First-principles data

PET-MAD-S 1.6 (machine-learned potential) predicts that the (100) surface of Ba2PdO3 in Immm (7.7 Å film) has a surface energy of 1.1 J/m².
WC predicts that a (1 1 0)-oriented cubic BaCa surface in Pm-3m, No. 221 (9.8 Å film) has a work function of 1.1 eV.